{"compound": "2-atom ruthenium nucleus on the clean TaC(100) surface", "system": "lowest-energy structure found, unreacted with the surface", "method": "RPBE", "remark": "the same calculation in r2SCAN+rVV10 missed its lab check", "average adatom–adatom binding energy per atom of the cluster, isolated-adatom reference (positive = attractive) [eV]": 0.40, "ΔE for detaching one adatom to infinite separation on the surface [eV]": 0.80, "per-atom energy with the bulk metal as zero [eV]": 1.35, "per-atom atomisation energy of the adsorbed cluster into gas-phase atoms, leaving the clean slab [eV]": 4.62}
{"compound": "Bi3 cluster on Ti(0001)", "system": "lowest-energy structure found, unreacted with the surface", "method": "GGA-PBEsol", "remark": "the same calculation in r2SCAN+rVV10 missed its lab check; the program warned about an electronic state; the slab's magnetism may be an artefact", "average adatom–adatom binding energy per atom of the cluster, isolated-adatom reference (positive = attractive) [eV]": 0.08, "ΔE for detaching one adatom to infinite separation on the surface [eV]": 0.14, "per-atom atomisation energy of the adsorbed cluster into gas-phase atoms, leaving the clean slab [eV]": 4.56}